DFT results

## BaGeTeO6 (P-6c2), Ni on Te's site, in the growth that favours it most
r2SCAN with HSE06 band edges results
remark: further charges may be stable
formation energy with Fermi level at valence band top (charge +1): 3.59 eV
formation energy with Fermi level at valence band top (charge 0): 4.44 eV
formation energy with Fermi level at valence band top (charge -1): 6.15 eV
formation energy with Fermi level at valence band top (charge -2): 8.77 eV
formation energy with Fermi level at valence band top (charge -3): 13.76 eV

## BaTaF7 (Pa-3), W_Ta, at the chemical potential limit most favorable to the defect
r2SCAN with HSE06 band edges results
formation energy with Fermi level at valence band top (charge +1): -5.17 eV
formation energy with Fermi level at valence band top (charge 0): -0.04 eV
formation energy with Fermi level at valence band top (charge -1): 6.29 eV

## kieserite (MgSO4·H2O), O_i, at the chemical potential limit most favorable to the defect
r2SCAN with HSE06 band edges results
formation energy with Fermi level at valence band top (charge +2): 1.02 eV

## HfSnSi2O7 (C2), Nb on Hf's site, in the growth that favours it most
r2SCAN with HSE06 band edges results
formation energy with Fermi level at valence band top (charge +1): -1.54 eV
formation energy with Fermi level at valence band top (charge 0): 0.73 eV
formation energy with Fermi level at valence band top (charge -1): 3.68 eV
formation energy with Fermi level at valence band top (charge -2): 6.92 eV
formation energy with Fermi level at valence band top (charge -3): 10.29 eV

## alpha-dibismuth trimolybdenum dodecaoxide, Sn_Bi, Wyckoff position 4e (0.09, 0.13, 0.42), at the chemical potential limit most favorable to the defect
r2SCAN with HSE06 band edges results
formation energy with Fermi level at valence band top (charge +1): -0.46 eV

## IGZO (R3m), Sn_Ga, at the chemical potential limit most favorable to the defect
r2SCAN with HSE06 band edges results
remark: further charges may be stable
formation energy with Fermi level at valence band top (charge 0): 0.78 eV

## ordered Hf0.5Zr0.5O2 (Cmmm), W_Zr, at the chemical potential limit most favorable to the defect
r2SCAN with HSE06 band edges results
remark: further charges may be stable
formation energy with Fermi level at valence band top (charge +2): -5.89 eV
formation energy with Fermi level at valence band top (charge +1): -2.67 eV
formation energy with Fermi level at valence band top (charge 0): 1.02 eV
formation energy with Fermi level at valence band top (charge -1): 5.14 eV

## Al4TiO8 (C2/m), Nb_Ti, at the chemical potential limit most favorable to the defect
r2SCAN with HSE06 band edges results
remark: further charges may be stable
formation energy with Fermi level at valence band top (charge +1): -3.12 eV
formation energy with Fermi level at valence band top (charge 0): 0.24 eV

## Zr3O3N2 (Cm), Nb_Zr, 2a site at x = 0.67, y = 0, z = 0.19, growth conditions giving the lowest defect formation energy
r2SCAN with HSE06 band edges results
formation energy with Fermi level at valence band top (charge +1): -1.51 eV
formation energy with Fermi level at valence band top (charge 0): 1.58 eV
formation energy with Fermi level at valence band top (charge -1): 5.22 eV
formation energy with Fermi level at valence band top (charge -2): 9.13 eV
formation energy with Fermi level at valence band top (charge -3): 12.76 eV

## K2AgSb3O9 (Pn-3), W_Sb, at the chemical potential limit most favorable to the defect
r2SCAN with HSE06 band edges results
remark: further charges may be stable
formation energy with Fermi level at valence band top (charge +1): -0.68 eV
formation energy with Fermi level at valence band top (charge 0): 1.64 eV

## AgSnO(PO4) (C2/c), Cl_O, Wyckoff 4e, x = 0, y = 0.08, z = 0.25, equilibrated with the competing phases the compound would decompose into
r2SCAN with HSE06 band edges results
remark: further charges may be stable
formation energy with Fermi level at valence band top (charge +1): 1.30 eV

## Cu2MoO4 (Fddd), Nb_Mo, at the chemical potential limit most favorable to the defect
r2SCAN with HSE06 band edges results
remark: further charges may be stable
formation energy with Fermi level at valence band top (charge -1): 2.00 eV

## mullite-type Bi2Al4O9, Bi_i, at the chemical potential limit most favorable to the defect
r2SCAN with HSE06 band edges results
remark: further charges may be stable
formation energy with Fermi level at valence band top (charge +2): 0.73 eV

## zinc-blende Ge0.5Si0.5, Gd_Si, at the chemical potential limit most favorable to the defect
r2SCAN with HSE06 band edges results
formation energy with Fermi level at valence band top (charge +1): 3.58 eV
formation energy with Fermi level at valence band top (charge 0): 3.89 eV

## SrWO4 (P4/nbm), N on O's site, in the growth that favours it most
r2SCAN with HSE06 band edges results
remark: further charges may be stable
formation energy with Fermi level at valence band top (charge +1): 0.33 eV

## tetragonal double perovskite barium yttrium tantalate, W_Ta, at the chemical potential limit most favorable to the defect
r2SCAN with HSE06 band edges results
remark: further charges may be stable
formation energy with Fermi level at valence band top (charge +1): -3.70 eV
formation energy with Fermi level at valence band top (charge 0): 0.34 eV
formation energy with Fermi level at valence band top (charge -1): 4.78 eV
formation energy with Fermi level at valence band top (charge -2): 9.63 eV

## K2Zr(BO3)2 (R-3m), Ba_K, at the chemical potential limit most favorable to the defect
r2SCAN with HSE06 band edges results
remark: further charges may be stable
formation energy with Fermi level at valence band top (charge 0): 0.90 eV

## scheelite-type yttrium vanadate, Mo_V, at the chemical potential limit most favorable to the defect
r2SCAN with HSE06 band edges results
remark: further charges may be stable
formation energy with Fermi level at valence band top (charge +1): -3.29 eV
formation energy with Fermi level at valence band top (charge 0): 0.21 eV

## Ba3W2O9 (R-3c), Ba_i, at the chemical potential limit most favorable to the defect
r2SCAN with HSE06 band edges results
formation energy with Fermi level at valence band top (charge +2): -1.10 eV
formation energy with Fermi level at valence band top (charge 0): 6.98 eV

## ZnGa3ON3 (P1), S_N, Wyckoff 1a, (x, y, z) = (0.15, 0.33, 0.44), μi fixed by the compound's decomposition products
r2SCAN with HSE06 band edges results
remark: further charges may be stable
formation energy with Fermi level at valence band top (charge +1): -0.21 eV

## Zn2WO4 (C2/c), W_Zn, at the chemical potential limit most favorable to the defect
r2SCAN with HSE06 band edges results
formation energy with Fermi level at valence band top (charge +3): 1.58 eV
formation energy with Fermi level at valence band top (charge +2): 1.71 eV

## NaLi3SiO4 (I41/a), N_O, 16f (0.05, 0.42, 0.7), growth conditions giving the lowest defect formation energy
r2SCAN with HSE06 band edges results
formation energy with Fermi level at valence band top (charge +1): 0.52 eV

## C32H28F6N8O4Zn (P-1), Cl_F, 2i site, fractional coordinates 0.5, 1.0, 0.66, in equilibrium with the competing phases the host would decompose into
r2SCAN+rVV10 with HSE06 band edges results
formation energy with Fermi level at valence band top (charge 0): 0.68 eV

## monoclinic aluminum orthoniobate, Nb_Al, at the chemical potential limit most favorable to the defect
r2SCAN with HSE06 band edges results
formation energy with Fermi level at valence band top (charge +2): -6.10 eV
formation energy with Fermi level at valence band top (charge +1): -2.59 eV
formation energy with Fermi level at valence band top (charge 0): 1.21 eV
formation energy with Fermi level at valence band top (charge -1): 5.32 eV
formation energy with Fermi level at valence band top (charge -2): 10.01 eV

## Ba3(AsO4)2 (R-3m), Cl on O's site, site 6c at 0 0 0.33, in the growth that favours it most
r2SCAN with HSE06 band edges results
remark: further charges may be stable
formation energy with Fermi level at valence band top (charge +1): -1.00 eV

## CaTi2O5 (Pbam), Nb_Ti, 4h site at (0.12, 0.64, 0.5), under the most favorable growth conditions for the defect
r2SCAN with HSE06 band edges results
remark: further charges may be stable
formation energy with Fermi level at valence band top (charge +2): -3.60 eV
formation energy with Fermi level at valence band top (charge +1): -3.65 eV

## aluminum orthovanadate (C2/m), vanadium antisite on the Al site, at the chemical potential limit most favorable to the defect
r2SCAN with HSE06 band edges results
formation energy with Fermi level at valence band top (charge +2): -4.89 eV
formation energy with Fermi level at valence band top (charge +1): -2.51 eV
formation energy with Fermi level at valence band top (charge 0): 0.07 eV
formation energy with Fermi level at valence band top (charge -1): 3.31 eV

## RbNdMo2O8 (Pbcn), Nb_Mo, at the chemical potential limit most favorable to the defect
r2SCAN with HSE06 band edges results
formation energy with Fermi level at valence band top (charge 0): 2.39 eV
formation energy with Fermi level at valence band top (charge -1): 3.85 eV

## La3CuO2S3 (Pnma), F on S's site, site 4c at 0.09 0.25 0.43, in the growth that favours it most
r2SCAN with HSE06 band edges results
remark: further charges may be stable
formation energy with Fermi level at valence band top (charge +1): 0.30 eV

## ordered Ba0.8Sr0.2O (I4/m), Cl_O, 2b (0 0 0.5), allowed μi giving the lowest defect E_form
r2SCAN with HSE06 band edges results
remark: further charges may be stable
formation energy with Fermi level at valence band top (charge +1): -2.36 eV
formation energy with Fermi level at valence band top (charge 0): 1.13 eV

## Ag2VO2(AsO4) (P-1), As_V, at the chemical potential limit most favorable to the defect
r2SCAN with HSE06 band edges results
remark: further charges may be stable
formation energy with Fermi level at valence band top (charge +1): 0.18 eV
formation energy with Fermi level at valence band top (charge 0): 0.86 eV

## BiNbO4 (P-1), interstitial Nb, in the growth that favours it most
r2SCAN with HSE06 band edges results
remark: further charges may be stable
formation energy with Fermi level at valence band top (charge -1): 9.46 eV